DFT results

Q: What does r²SCAN+U+rVV10 give for NaNi2AlO6 [Pnma]?
A: The total magnetic moment per atom is 0.00 μ_B/atom.